Calculated properties

Formula; Symmetry; Method; DOS within ~0.2 eV of E_F [states/eV per atom]; Mean Fermi speed [10⁵ m/s]
TiHfN2; No. 166; TM; 0.395; 6.471